First-principles data

Zr4SnS8 (R-3m) by r2SCAN meta-GGA → unscreened Drude plasma frequency ħω_p 2.59 eV, minimum unscreened plasma energy over polarizations 0.54 eV, lowest bulk plasmon energy 1.20 eV, photon-energy span of the clear window above the plasmon 0.45 eV, solar energy absorption of an opaque layer 68 %, visible transmittance T_vis at a film thickness of 10 nm 61 %
HfNi4Pd (F-43m) by r2SCAN meta-GGA → Hf 5d electron count per atom (filled states) 3.1, occupied Hf 5d band center relative to the Fermi level -2.77 eV, Ni 3d electron count per atom (filled states) 8.8, occupied Ni 3d band center relative to the Fermi level -1.92 eV, Pd 4d electron count per atom (filled states) 9.3, occupied Pd 4d band center relative to the Fermi level -3.04 eV
strontium borophosphate (P3_121) by r²SCAN shifted to the HSE06 gap → long-wavelength refractive index 1.64, ion-clamped dielectric constant 2.67, index of refraction at 589 nm 1.65, birefringence Δn at long wavelengths 0.015, birefringence Δn at 589 nm 0.015, Abbe value 89
Bi2Si3O9 (P6_3/m) by r2SCAN meta-GGA → bulk modulus 57.6 GPa